Relaxed structures from a DFT study of Si on P's site at the Ga core of the Lomer edge dislocation in GaP (F-43m)

They can include metastable forms and reference structures, such as a clean host or a free molecule. Learned potentials proposed many of the starting structures, and made any amorphous part.

The defect in the dipole's cell (Ga280P279Si, charge +1), relaxed in r2SCAN:
560
Lattice="19.1433 -19.3605 -1.9294 19.1434 19.3605 1.9258 0 0 15.4207" pbc="T T T"
Ga 19.172 -17.299 -0.001
P 17.367 -15.867 -0.002
P 21.188 -15.917 -0.003
Ga 19.66 -11.773 -0.003
Ga 23.498 -11.804 -0.005
Ga 15.912 -11.675 -0.002
Ga 12.148 -11.513 -0.001
P 21.595 -10.389 -0.003
P 25.488 -10.446 0.001
P 10.207 -10.261 -0.001
P 14.079 -10.265 -0.001
P 17.822 -10.339 -0.002
Ga 8.274 -6.446 -0.001
Ga 12.14 -6.446 -0.001
Ga 15.885 -6.317 -0.002
Ga 19.601 -6.227 -0.003
Ga 23.452 -6.208 -0.003
Ga 27.379 -6.125 -0.003
Ga 31.322 -6.126 -0.003
P 10.207 -5.211 -0.001
P 6.458 -5.029 -0.002
P 13.956 -5.029 -0.002
P 17.663 -4.843 -0.003
P 21.47 -4.826 -0.003
P 25.355 -4.769 -0.003
P 33.346 -4.769 -0.003
P 29.351 -4.655 -0.003
Ga 8.403 -1.416 0.002
Ga 12.012 -1.417 0.002
Ga 5.245 -0.808 0.004
Ga 15.169 -0.808 0.003
Ga 1.454 -0.714 -0.001
Ga 18.96 -0.715 -0.003
Ga 22.834 -0.67 -0.002
Ga 35.867 -0.669 -0.004
Ga 26.782 -0.576 -0.003
Ga 31.919 -0.576 -0.003
P 18.787 -18.644 1.926
Ga 17.586 -14.508 1.926
Ga 21.401 -14.549 1.926
P 23.409 -13.2 1.924
P 19.545 -13.139 1.925
P 15.837 -12.997 1.926
Ga 10.207 -8.976 1.927
Ga 14.076 -8.979 1.928
Ga 17.83 -9.001 1.925
Ga 21.603 -9 1.925
Ga 25.483 -9.018 1.927
Ga 29.35 -9.029 1.924
P 8.269 -7.717 1.932
P 12.145 -7.717 1.931
P 15.949 -7.629 1.926
P 19.693 -7.593 1.926
P 23.529 -7.608 1.926
P 27.417 -7.559 1.926
Ga 10.207 -3.951 1.91
Ga 6.533 -3.745 1.941
Ga 13.881 -3.746 1.94
Ga 17.484 -3.497 1.931
Ga 21.29 -3.453 1.925
Ga 25.224 -3.372 1.925
Ga 33.477 -3.372 1.924
Ga 29.351 -3.224 1.924
P 4.903 -2.135 1.94
P 15.51 -2.136 1.939
P 19.287 -2.063 1.927
P 23.144 -2.031 1.925
P 35.556 -2.031 1.924
P 27.152 -1.927 1.925
P 31.549 -1.927 1.924
Ga 3.895 2.023 1.933
Ga 16.519 2.023 1.932
Ga 20.385 2.061 1.926
Ga 24.173 2.118 1.926
Ga 34.529 2.118 1.924
Ga 27.7 2.574 1.925
Ga 31.001 2.573 1.925
P 6.003 3.337 1.925
P 14.411 3.336 1.924
P 18.369 3.444 1.925
P 22.19 3.493 1.926
P 25.756 3.77 1.925
P 32.944 3.77 1.925
P 29.351 4.12 1.925
Ga 8.262 7.43 1.925
Ga 12.152 7.43 1.925
Ga 16.06 7.556 1.924
Ga 19.897 7.588 1.925
Ga 23.645 7.686 1.925
Ga 27.409 7.848 1.925
P 10.207 8.889 1.928
P 14.069 8.915 1.93
P 17.962 8.971 1.926
P 21.736 9.023 1.925
P 25.478 9.095 1.925
Ga 23.672 13.044 1.925
Ga 19.956 13.134 1.925
Ga 16.105 13.152 1.926
P 18.087 14.535 1.926
P 21.894 14.517 1.925
P 8.467 -2.475 2.007
P 11.947 -2.475 2.007
Ga 7.887 1.857 1.963
Ga 12.527 1.857 1.963
P 10.207 3.013 1.953
Ga 19.171 -17.299 3.854
P 17.366 -15.867 3.853
P 21.186 -15.917 3.853
Ga 19.66 -11.772 3.853
Ga 23.498 -11.803 3.853
Ga 15.913 -11.675 3.854
Ga 12.147 -11.512 3.854
P 25.491 -10.45 3.853
P 21.595 -10.389 3.852
P 10.207 -10.259 3.856
P 14.079 -10.266 3.856
P 17.821 -10.338 3.854
Ga 8.29 -6.43 3.858
Ga 12.124 -6.43 3.858
Ga 15.885 -6.319 3.856
Ga 19.602 -6.228 3.855
Ga 23.451 -6.205 3.853
Ga 27.379 -6.123 3.853
Ga 31.322 -6.124 3.852
P 10.207 -5.174 3.865
P 6.456 -5.036 3.868
P 13.958 -5.036 3.868
P 17.664 -4.846 3.858
P 21.469 -4.825 3.854
P 25.355 -4.768 3.853
P 33.346 -4.768 3.852
P 29.351 -4.653 3.852
Ga 8.998 -1.144 3.909
Ga 11.416 -1.145 3.909
Ga 5.31 -0.786 3.866
Ga 15.104 -0.786 3.865
Ga 1.464 -0.712 3.857
Ga 18.95 -0.712 3.855
Ga 22.831 -0.669 3.853
Ga 35.869 -0.669 3.852
Ga 26.782 -0.576 3.853
Ga 31.92 -0.576 3.852
P 7.411 0.525 3.866
P 13.002 0.524 3.865
P 3.515 0.673 3.856
P 16.898 0.673 3.854
P 20.77 0.716 3.853
P 24.656 0.786 3.853
P 34.045 0.787 3.852
P 28.23 1.294 3.852
P 30.471 1.294 3.852
Ga 10.207 4.468 3.872
Ga 6.159 4.724 3.855
Ga 14.255 4.723 3.855
Ga 18.157 4.811 3.854
Ga 21.971 4.852 3.853
Ga 25.657 5.09 3.853
Ga 33.044 5.09 3.852
Ga 29.35 5.365 3.852
P 8.248 5.981 3.856
P 12.165 5.981 3.856
P 16.148 6.16 3.853
P 20.013 6.221 3.853
P 23.72 6.364 3.853
P 27.417 6.569 3.853
P 31.284 6.569 3.852
Ga 14.074 10.342 3.855
Ga 17.954 10.36 3.853
Ga 21.728 10.36 3.853
Ga 25.481 10.382 3.855
P 23.609 11.732 3.853
P 12.14 11.801 3.855
P 16.029 11.752 3.855
P 19.864 11.768 3.853
Ga 18.268 15.908 3.853
Ga 22.073 15.864 3.859
P 20.27 17.298 3.854
P 18.787 -18.645 5.781
Ga 17.586 -14.508 5.781
Ga 21.4 -14.549 5.781
P 23.408 -13.199 5.781
P 19.544 -13.139 5.781
P 15.837 -12.997 5.782
Ga 10.207 -8.972 5.784
Ga 14.072 -8.974 5.782
Ga 17.829 -9 5.782
Ga 21.604 -9.001 5.781
Ga 25.483 -9.018 5.779
Ga 29.35 -9.029 5.781
P 8.272 -7.712 5.786
P 12.142 -7.712 5.785
P 15.948 -7.628 5.784
P 19.693 -7.594 5.781
P 23.529 -7.608 5.779
P 27.417 -7.559 5.779
Ga 10.207 -3.884 5.79
Ga 6.566 -3.712 5.788
Ga 13.848 -3.712 5.788
Ga 17.474 -3.485 5.783
Ga 21.288 -3.451 5.781
Ga 25.224 -3.372 5.78
Ga 33.477 -3.372 5.78
Ga 29.351 -3.223 5.78
P 8.45 -2.435 5.791
P 11.964 -2.436 5.792
P 4.91 -2.128 5.786
P 15.503 -2.128 5.785
P 19.286 -2.062 5.782
P 23.144 -2.031 5.781
P 35.556 -2.031 5.78
P 27.152 -1.926 5.78
P 31.55 -1.926 5.78
Ga 7.865 1.85 5.796
Ga 12.549 1.85 5.795
Ga 3.889 2.02 5.786
Ga 16.525 2.02 5.784
Ga 20.386 2.061 5.781
Ga 24.173 2.118 5.781
Ga 34.529 2.119 5.779
Ga 27.7 2.574 5.78
Ga 31.001 2.573 5.78
P 10.207 2.994 5.785
P 5.993 3.338 5.783
P 14.421 3.337 5.783
P 18.372 3.444 5.781
P 22.191 3.493 5.781
P 25.757 3.77 5.78
P 32.944 3.77 5.78
P 29.351 4.12 5.78
Ga 8.268 7.424 5.784
Ga 12.146 7.424 5.784
Ga 16.06 7.557 5.782
Ga 19.898 7.588 5.781
Ga 23.645 7.686 5.781
Ga 27.41 7.849 5.781
P 10.207 8.889 5.782
P 14.066 8.91 5.782
P 17.962 8.971 5.781
P 21.736 9.023 5.781
P 25.478 9.094 5.782
Ga 23.673 13.042 5.782
Ga 19.955 13.133 5.783
Ga 16.107 13.155 5.782
P 18.088 14.536 5.782
P 21.893 14.514 5.786
Ga 19.171 -17.299 7.708
P 17.366 -15.868 7.708
P 21.185 -15.917 7.708
Ga 19.659 -11.772 7.709
Ga 23.497 -11.803 7.71
Ga 15.911 -11.673 7.709
Ga 12.147 -11.511 7.709
P 21.595 -10.389 7.708
P 25.487 -10.445 7.703
P 10.207 -10.26 7.71
P 14.078 -10.264 7.709
P 17.821 -10.338 7.709
Ga 8.291 -6.419 7.71
Ga 12.123 -6.419 7.71
Ga 15.877 -6.31 7.709
Ga 19.599 -6.225 7.708
Ga 23.452 -6.207 7.708
Ga 27.379 -6.125 7.708
Ga 31.322 -6.125 7.708
P 10.207 -5.169 7.711
P 6.458 -5.025 7.71
P 13.956 -5.026 7.71
P 17.662 -4.844 7.707
P 21.47 -4.826 7.708
P 25.355 -4.769 7.708
P 33.346 -4.769 7.707
P 29.35 -4.654 7.708
Ga 8.996 -1.177 7.712
Ga 11.418 -1.178 7.712
Ga 5.319 -0.783 7.71
Ga 15.094 -0.783 7.709
Ga 1.467 -0.711 7.711
Ga 18.947 -0.711 7.709
Ga 22.831 -0.669 7.708
Ga 35.87 -0.668 7.707
Ga 26.781 -0.576 7.708
Ga 31.92 -0.576 7.707
P 7.422 0.518 7.711
P 12.991 0.518 7.711
P 3.518 0.671 7.711
P 16.896 0.671 7.709
P 20.77 0.715 7.708
P 24.656 0.786 7.708
P 34.045 0.787 7.707
P 28.23 1.294 7.708
P 30.471 1.294 7.708
Ga 10.207 4.46 7.707
Ga 6.157 4.723 7.713
Ga 14.257 4.723 7.712
Ga 18.158 4.811 7.71
Ga 21.972 4.852 7.709
Ga 25.657 5.09 7.708
Ga 33.044 5.09 7.707
Ga 29.35 5.365 7.708
P 8.248 5.979 7.71
P 12.166 5.979 7.71
P 16.149 6.161 7.709
P 20.014 6.221 7.709
P 23.72 6.364 7.708
P 27.417 6.57 7.708
P 31.284 6.569 7.708
Ga 14.075 10.343 7.708
Ga 17.954 10.359 7.709
Ga 21.729 10.361 7.709
Ga 25.485 10.387 7.709
P 23.609 11.732 7.711
P 12.141 11.802 7.709
P 16.029 11.753 7.708
P 19.864 11.767 7.709
Ga 18.269 15.91 7.709
Ga 22.083 15.876 7.71
P 20.271 17.299 7.709
P 18.784 -18.645 9.636
Ga 17.586 -14.508 9.636
Ga 21.4 -14.549 9.636
P 23.409 -13.202 9.636
P 19.543 -13.139 9.636
P 15.837 -12.997 9.636
Ga 10.207 -8.971 9.636
Ga 14.072 -8.973 9.636
Ga 17.829 -9 9.636
Ga 21.603 -9 9.636
Ga 25.485 -9.022 9.636
Ga 29.35 -9.033 9.636
P 8.272 -7.71 9.635
P 12.142 -7.711 9.634
P 15.948 -7.628 9.635
P 19.693 -7.593 9.635
P 23.53 -7.61 9.635
P 27.417 -7.561 9.635
Ga 10.207 -3.882 9.631
Ga 6.566 -3.709 9.632
Ga 13.848 -3.709 9.631
Ga 17.476 -3.486 9.632
Ga 21.289 -3.451 9.635
Ga 25.224 -3.372 9.635
Ga 33.477 -3.372 9.635
Ga 29.351 -3.224 9.635
P 8.452 -2.433 9.633
P 11.962 -2.434 9.633
P 4.906 -2.131 9.631
P 15.508 -2.131 9.63
P 19.288 -2.062 9.636
P 23.145 -2.031 9.635
P 35.556 -2.031 9.634
P 27.152 -1.927 9.635
P 31.549 -1.927 9.635
Ga 7.869 1.847 9.633
Ga 12.545 1.847 9.632
Ga 3.89 2.021 9.637
Ga 16.524 2.021 9.636
Ga 20.386 2.061 9.636
Ga 24.173 2.118 9.636
Ga 34.528 2.119 9.634
Ga 27.7 2.574 9.635
Ga 31.001 2.573 9.635
P 10.206 3.001 9.616
P 5.994 3.337 9.638
P 14.42 3.336 9.638
P 18.372 3.443 9.637
P 22.192 3.492 9.636
P 25.757 3.77 9.635
P 32.944 3.77 9.635
P 29.351 4.12 9.635
Ga 8.261 7.43 9.638
Ga 12.153 7.43 9.638
Ga 16.06 7.557 9.638
Ga 19.898 7.588 9.636
Ga 23.646 7.687 9.636
Ga 27.41 7.849 9.636
P 10.207 8.889 9.635
P 14.07 8.915 9.632
P 17.963 8.971 9.637
P 21.736 9.023 9.636
P 25.479 9.096 9.636
Ga 19.958 13.136 9.636
Ga 23.68 13.051 9.636
Ga 16.106 13.153 9.637
P 18.088 14.535 9.636
P 21.895 14.517 9.635
Ga 8.995 -1.129 11.512
Ga 11.419 -1.129 11.512
Ga 5.312 -0.782 11.545
Ga 15.101 -0.782 11.544
P 8.246 5.988 11.55
P 12.168 5.989 11.549
Ga 19.17 -17.299 11.562
P 17.365 -15.868 11.563
P 21.183 -15.919 11.563
Ga 19.66 -11.772 11.563
Ga 23.498 -11.805 11.563
Ga 15.912 -11.675 11.563
Ga 12.147 -11.512 11.564
P 25.493 -10.453 11.563
P 21.595 -10.39 11.563
P 10.207 -10.259 11.563
P 14.079 -10.266 11.562
P 17.821 -10.338 11.564
Ga 8.291 -6.427 11.562
Ga 12.123 -6.427 11.562
Ga 15.884 -6.317 11.562
Ga 19.601 -6.226 11.562
Ga 23.452 -6.208 11.563
Ga 27.379 -6.126 11.563
Ga 31.322 -6.126 11.562
P 10.207 -5.171 11.557
P 6.457 -5.034 11.551
P 13.958 -5.034 11.551
P 17.663 -4.844 11.56
P 21.47 -4.826 11.563
P 25.355 -4.769 11.563
P 33.346 -4.769 11.562
P 29.351 -4.655 11.563
Ga 1.464 -0.709 11.563
Ga 18.949 -0.71 11.561
Ga 22.832 -0.669 11.563
Ga 35.869 -0.669 11.562
Ga 26.782 -0.576 11.563
Ga 31.919 -0.576 11.562
P 7.389 0.521 11.559
P 13.024 0.521 11.559
P 3.512 0.672 11.565
P 16.901 0.672 11.563
P 20.772 0.715 11.563
P 24.657 0.786 11.563
P 34.044 0.787 11.562
P 28.23 1.294 11.563
P 30.471 1.294 11.563
Ga 10.208 4.463 11.565
Ga 6.162 4.722 11.57
Ga 14.252 4.721 11.57
Ga 18.158 4.812 11.564
Ga 21.972 4.852 11.563
Ga 25.657 5.09 11.563
Ga 33.043 5.09 11.563
Ga 29.35 5.365 11.563
P 16.148 6.158 11.565
P 20.014 6.221 11.564
P 23.72 6.364 11.563
P 27.417 6.569 11.563
P 31.284 6.569 11.562
Ga 14.073 10.338 11.565
Ga 17.955 10.36 11.564
Ga 21.729 10.362 11.563
Ga 25.485 10.387 11.563
P 23.609 11.733 11.561
P 12.14 11.8 11.564
P 16.027 11.75 11.564
P 19.864 11.768 11.563
Ga 18.269 15.91 11.564
Ga 22.081 15.875 11.56
P 20.269 17.298 11.563
P 8.467 -2.469 13.414
P 11.947 -2.47 13.414
Ga 7.935 1.872 13.446
Ga 12.478 1.872 13.445
P 18.782 -18.643 13.491
Ga 17.586 -14.508 13.491
Ga 21.401 -14.549 13.489
P 23.411 -13.204 13.49
P 19.544 -13.14 13.491
P 15.837 -12.997 13.491
Ga 10.207 -8.975 13.492
Ga 14.076 -8.979 13.49
Ga 17.83 -9 13.492
Ga 21.604 -9 13.49
Ga 25.485 -9.022 13.489
Ga 29.35 -9.033 13.489
P 8.269 -7.717 13.488
P 12.145 -7.717 13.487
P 15.949 -7.628 13.491
P 19.693 -7.593 13.49
P 23.531 -7.61 13.49
P 27.417 -7.561 13.49
Ga 10.207 -3.945 13.511
Ga 6.534 -3.741 13.479
Ga 13.88 -3.741 13.478
Ga 17.48 -3.492 13.487
Ga 21.29 -3.453 13.49
Ga 25.224 -3.372 13.49
Ga 33.477 -3.373 13.49
Ga 29.351 -3.224 13.49
P 4.906 -2.13 13.48
P 15.507 -2.13 13.479
P 19.287 -2.063 13.489
P 23.145 -2.031 13.49
P 35.556 -2.031 13.489
P 27.152 -1.927 13.49
P 31.549 -1.927 13.49
Ga 3.898 2.032 13.482
Ga 16.516 2.032 13.481
Ga 20.388 2.062 13.489
Ga 24.174 2.118 13.491
Ga 34.528 2.118 13.489
Ga 27.7 2.574 13.49
Ga 31.001 2.573 13.49
Si 10.206 2.986 13.484
P 6.001 3.318 13.49
P 14.412 3.318 13.49
P 18.374 3.442 13.491
P 22.193 3.493 13.491
P 25.757 3.77 13.49
P 32.943 3.77 13.49
P 29.351 4.12 13.49
Ga 8.269 7.416 13.49
Ga 12.145 7.415 13.49
Ga 16.059 7.556 13.491
Ga 19.898 7.588 13.491
Ga 23.645 7.686 13.49
Ga 27.41 7.849 13.49
P 10.207 8.885 13.492
P 14.065 8.908 13.492
P 17.962 8.97 13.492
P 21.736 9.023 13.491
P 25.478 9.095 13.489
Ga 23.673 13.044 13.489
Ga 19.956 13.135 13.49
Ga 16.106 13.153 13.492
P 18.087 14.535 13.491
P 21.894 14.516 13.487
P 7.372 0.579 15.412
P 13.041 0.579 15.412
P 3.497 0.687 15.418
P 16.916 0.687 15.416
P 20.775 0.717 15.418
P 24.658 0.786 15.419
P 34.043 0.787 15.417
P 28.23 1.294 15.418
P 30.47 1.294 15.418
Ga 10.206 4.463 15.403
Ga 6.166 4.721 15.408
Ga 14.248 4.721 15.408
Ga 18.156 4.811 15.417
Ga 21.972 4.852 15.418
Ga 25.657 5.09 15.418
Ga 33.044 5.09 15.417
Ga 29.35 5.364 15.418
P 8.247 5.989 15.432
P 12.166 5.988 15.432
P 16.146 6.157 15.419
P 20.013 6.221 15.419
P 23.72 6.364 15.418
P 27.417 6.569 15.418
P 31.284 6.569 15.417
Ga 14.073 10.338 15.418
Ga 17.954 10.36 15.419
Ga 21.728 10.361 15.419
Ga 25.481 10.382 15.416
P 23.609 11.733 15.418
P 12.14 11.8 15.419
P 16.027 11.75 15.419
P 19.864 11.768 15.418
Ga 18.268 15.908 15.418
Ga 22.077 15.869 15.414
P 20.27 17.298 15.417
